{"compound": "LiNi(CO3)(SO4)", "space_group": "P21", "method": "HSE06 hybrid DFT", "calculated band gap [eV]": 2.1}
{"compound": "RuMnYSi2", "space_group": "I-4m2", "method": "r2SCAN + SOC", "magnetic anisotropy constant [MJ/m³]": 1.17, "magnetic anisotropy energy [meV per magnetic atom]": 0.60, "magnetic anisotropy field [T]": 7.5, "magnetic hardness parameter": 3.07, "bound on the energy product [kJ/m³]": 31, "spin magnetisation [T]": 0.40}
{"compound": "Mg10LaSr", "space_group": "Pmmm", "method": "r2SCAN meta-GGA", "permittivity at 633 nm (ε1)": -13, "permittivity at 633 nm (ε2)": 18}
{"compound": "Sc6C2O2N", "space_group": "C2/m", "method": "r2SCAN meta-GGA", "mean Bader basin volume (Sc) [Å³]": 10.4, "mean Bader basin volume (C) [Å³]": 16.6, "mean Bader basin volume (O) [Å³]": 13.4, "mean Bader basin volume (N) [Å³]": 14.5}
{"compound": "NaAt", "space_group": "Fm-3m", "method": "r2SCAN+rVV10", "mean Bader basin volume (Na) [Å³]": 10.5, "mean Bader basin volume (At) [Å³]": 60.9}
{"compound": "ZnMn4Ta", "space_group": "F-43m", "method": "r2SCAN meta-GGA", "states at the Fermi level [per eV per atom]": 0.53}
{"compound": "Hf4InGeC2", "space_group": "P-6m2", "method": "r2SCAN meta-GGA", "quadrupole coupling size (Ge) [MHz]": 98.8, "highest NQR line (Ge) [MHz]": 16.5, "field gradient Vzz (C) [×10²¹ V/m²]": 0.18, "field gradient's asymmetry (C)": 0.00}
{"compound": "BaTlBr3", "space_group": "Cmcm", "method": "r2SCAN+rVV10 shifted to the HSE06 gap", "refractive index at 589 nm (along a)": 2.00, "refractive index at 589 nm (along b)": 1.95, "refractive index at 589 nm (along c)": 1.93}
{"compound": "AlGa2MgBa", "space_group": "I-4m2", "method": "r2SCAN meta-GGA", "quadrupole coupling size (Mg) [MHz]": 5.27, "highest NQR line (Mg) [MHz]": 1.58, "field gradient Vzz (Ga) [×10²¹ V/m²]": -2.30, "field gradient's asymmetry (Ga)": 0.05, "quadrupole coupling size (Ga) [MHz]": 9.51, "highest NQR line (Ga) [MHz]": 4.76}
{"compound": "Ru2Sc3Y", "space_group": "P4/mmm", "method": "r2SCAN meta-GGA", "plasma frequency [eV]": 3.59, "rms Fermi velocity [×10⁵ m/s]": 3.80, "resistivity times mean free path [×10⁻¹⁶ Ω m²]": 15.6, "lowest plasma frequency [eV]": 3.27, "highest plasma frequency [eV]": 3.74, "resistivity times mean free path along best axis [×10⁻¹⁶ Ω m²]": 14.7}
{"compound": "Sn3Rh9Lu3Si2", "space_group": "P-62m", "method": "r2SCAN meta-GGA", "elastic constant (C11) [GPa]": 278, "elastic constant (C12) [GPa]": 104, "elastic constant (C13) [GPa]": 133, "elastic constant (C33) [GPa]": 276, "elastic constant (C44) [GPa]": 86.8}
{"compound": "RbHBrF", "space_group": "Cm", "method": "r2SCAN+rVV10", "nearest neighbours (H–F) [Å]": 0.98, "nearest neighbours (H–Br) [Å]": 2.00, "nearest neighbours (Rb–F) [Å]": 2.77}
{"compound": "pyroxene-type GaBiO3", "method": "r2SCAN meta-GGA", "bulk over shear modulus": 2.14, "longitudinal sound speed [km/s]": 4.42, "transverse sound speed [km/s]": 2.37, "mean sound speed [km/s]": 2.65, "Debye temperature [K]": 327, "minimum lattice thermal conductivity [W/(m K)]": 0.88}
{"compound": "Co3Cs4F10", "space_group": "P-1", "method": "r2SCAN+U shifted to the HSE06 gap", "onset of direct absorption at 1 per μm [eV]": 5.38, "calculated onset above band gap [eV]": 0.62, "onset of direct absorption at 10 per μm [eV]": 7.52, "direct absorption at 589 nm [per μm]": 0.00, "efficiency of an ideal solar cell 0.5 μm thick by direct absorption [%]": 0.0}
{"compound": "SnRhSbO6", "space_group": "P42nm", "method": "r2SCAN meta-GGA", "energy above hull [meV/atom]": 2, "cohesive energy [eV/atom]": 4.63, "density [g/cm³]": 7.07, "formation energy with spin-orbit coupling [eV/atom]": -1.485}
{"compound": "Mo3Sc2Si4", "space_group": "P21/c", "method": "r2SCAN meta-GGA", "mean Bader basin volume (Sc) [Å³]": 10.7, "mean Bader basin volume (Mo) [Å³]": 16.4, "mean Bader basin volume (Si) [Å³]": 17.4}